Calculated properties

Formula, Symmetry, Case, Functional, Remark, Result, experiment
Mn5OsN2, "Cmmm, No. 65", (010) surface, r2SCAN, -, surface energy 0.8 J/m², -
Zr3TaN2, "Cmcm, No. 63", (332) surface, r2SCAN, -, work function 3.3 eV, -
AlSi3C3N, "P3m1, No. 156", Be(Al) defect, "the study of a defect (r2SCAN, against HSE06's band edges, with one trapped carrier's self-interaction removed)", -, "defect's formation energy in mid-gap, under the growth that favours it 0.66 eV", -
GaAl2Se3, "P-3c1, No. 165", -, r2SCAN+D4, -, net magnetic moment 0.0 μB per atom, -
K2As3, "Fddd, No. 70", -, r2SCAN, -, formation energy -0.5 eV per atom, -
NiMoN2, "P63/mmc, No. 194", -, r2SCAN, -, volume 9 Å³ per atom, -
Ba10CuB5N12, C2/m, -, DD-r2SCANH with spin-orbit coupling, -, calculated band gap 2.6 eV, -
Ni9Zn11, "P4/m, No. 83", -, r2SCAN, -, net magnetic moment 0.0 μB per atom, -
ScCuAl2, "Fm-3m, No. 225", -, r2SCAN, -, net magnetic moment 0.0 μB per atom, -
alpha-GeS, -, -, HSE06, -, calculated band gap 1.7 eV, "band gap 1.65 eV (orthorhombic, direct)"
SrCaY2Sc4Ga2Si2S4, "P21/m, No. 11", -, r2SCAN, the magnetic order is undecided, net magnetic moment 0.0 μB per atom, -
YZnF5, "C2/c, No. 15", -, r2SCAN, -, bulk modulus 97 GPa, -